Computed values

Calculations on a (100)-oriented MoGeSi surface [P4/nmm] (film thickness 3.4 Å) with DFT-PBEsol yield a surface energy σ of 2.13 J m-2.

With mBEEF, we obtain for the (0001) surface of Au2In3 [P63/mmc] (6.6 Å film) a surface energy σ of 0.56 J m-2.

Calculations on a (110)-oriented CsAuC$_2$ surface [P4/mmm] (film thickness 10.0 Å) with DFT-r2SCAN yield a surface energy σ of 0.14 J m-2.

With DFT-HSE06, we obtain for the (100) surface of TaRuO4 [I41md] (10.2 Å film) (remark: doubtful: it includes the strain energy of another functional's geometry) a surface energy σ of 1.25 J m-2.